* rhombohedral AlF₆Ni in No. 148, same cell size and shape as CrNiF₆: r2SCAN average nearest-neighbor distance 1.828 Å
* hexagonal Hf₂N₄NbZr in No. 187: TM DOS near E_F (about ±0.2 eV) 0.359 states/eV per atom